formula & symmetry & method & result \\
\hline
cubic InO6Ra2Ru & Fm-3m & DFT (r2SCAN) & ΔE to next VB (same spin) 0.00 eV \\
La7ZnCl12 & R-3 & r2SCAN+rVV10 & ΔE to next VB (same spin) 0.03 eV \\
monoclinic Mg2Se6Tl3U & C2/m & r2SCAN+rVV10 & ΔE to next VB (same spin) 0.14 eV \\
triclinic CrS14Si2Y6 & P1 & DFT (r2SCAN) & ΔE to next VB (same spin) 1.28 eV \\
tetragonal CrFMoO4 & P4/nmm & r2SCAN+U & ΔE to next VB (same spin) 0.26 eV \\
triclinic FeIn2SeTe3 & P1 & r2SCAN+rVV10 & ΔE to next VB (same spin) 0.44 eV \\
monoclinic Mg2O6VW & P21/c & r2SCAN+U & ΔE to next VB (same spin) 0.07 eV \\
K2NiNp3O12 & C2/m & DFT (r2SCAN) & ΔE to next VB (same spin) 0.32 eV; depth of the opposite-spin valence-band top below the VBM 0.20 eV \\
PbFCl-type gadolinium oxychloride & - & DFT (r2SCAN) & ΔE to next VB (same spin) 0.00 eV \\
monoclinic CsNiO2 & C2/c & r2SCAN+U & ΔE to next VB (same spin) 0.00 eV \\
monoclinic K3NpO8 & P21/c & DFT (r2SCAN) & ΔE to next VB (same spin) 0.00 eV \\
monoclinic B2Ba2NiO6 & C2/m & r2SCAN+U & ΔE to next VB (same spin) 0.02 eV \\
MnC2O4·2H2O & C2/c & r2SCAN+U+rVV10 & ΔE to next VB (same spin) 0.00 eV \\
triclinic Br4CuKLi & P-1 & r2SCAN+rVV10 & ΔE to next VB (same spin) 0.00 eV \\
triclinic MgO5SiV & P1 & r2SCAN+U & ΔE to next VB (same spin) 0.16 eV \\
Rb2AgF6 & I4/mmm & DFT (r2SCAN) & ΔE to next VB (same spin) 1.09 eV \\
trigonal Ba3Fe2MoO9 & P-3m1 & r2SCAN+U & ΔE to next VB (same spin) 0.00 eV \\
monoclinic AgC2O6Sr & C2/c & DFT (r2SCAN) & ΔE to next VB (same spin) 0.24 eV \\
monoclinic Ba2CuF14MgMo2 & C2/c & r2SCAN+U & ΔE to next VB (same spin) 0.00 eV; depth of the opposite-spin valence-band top below the VBM 1.33 eV \\
Al2CrF9 & P-3m1 & r2SCAN+U & ΔE to next VB (same spin) 0.01 eV \\
tetragonal EuO8PoV2 & I-4m2 & DFT (r2SCAN) & ΔE to next VB (same spin) 0.00 eV \\
rhombohedral BiGd3O14Ru4 & R-3m & DFT (r2SCAN) & ΔE to next VB (same spin) 0.01 eV \\
cubic K2O6PmPu & Fm-3m & DFT (r2SCAN) & ΔE to next VB (same spin) 0.00 eV \\
monoclinic Ba2O5Pu & C2/c & DFT (r2SCAN) & ΔE to next VB (same spin) 0.10 eV \\